First-principles data

GeSi6Sn (space group P-42m), -1.2% biaxial strain in the (001) plane
functional: PBEsol on HSE06 bands+SOC
remark: doubtful
one-third of the trace of the electron mobility tensor at room temperature: 3023 cm² V⁻¹ s⁻¹
average in-plane electron mobility at room temperature (strain plane): 2307 cm² V⁻¹ s⁻¹
μe at room temperature (⊥ strained plane): 4456 cm² V⁻¹ s⁻¹
hole mobility μh at room temperature (averaged over directions): 3658 cm² V⁻¹ s⁻¹
⟨μh⟩ in the strained plane (300 K): 3755 cm² V⁻¹ s⁻¹
hole drift mobility perpendicular to the plane of strain (T = 300 K): 3463 cm² V⁻¹ s⁻¹

Al2B2InN5 (space group Imm2), +1.5% uniaxial strain along [001]
functional: MACE-MPA-0+D3(BJ) (machine-learned potential)
remark: without LO-TO splitting
highest-frequency Γ mode without LO–TO splitting: 893 cm^-1

Pt4I3Br5 (space group P1)
functional: r²SCAN
computed band gap: 1.5 eV

Co5Fe (space group P-62m)
functional: TASK
DOS within ~0.4 eV of EF: 0.888 states/eV per atom
spin polarisation of the electronic states near the Fermi level: -74.43 %
largest on-site spin moment: 2.806 μ_B

CdMgS2 (space group Pmn2_1), +2.4% uniaxial strain along [001]
functional: r2SCANh
computed band gap: 3.0 eV

Ni2PtTa (space group I4/mmm)
functional: HSE
formation energy: -0.5 eV/atom

GeSc2Te (space group R3m)
functional: HISS
DOS within ~0.2 eV of EF: 0.077 states/eV per atom

F6MnZr (space group Fm-3m), on the lattice of MnTiF6
functional: HSE
net magnetization: 0.6 μ_B/atom